HSE06 predicts that Mg2CuGaSe4 (Ama2) has a density of 4.257 g/cm3, a ⟨d_NN⟩ of 2.443 Å, a unit cell dimension a of 8.130 Å, a length of lattice vector b of 8.157 Å and a cell length c of 11.71 Å.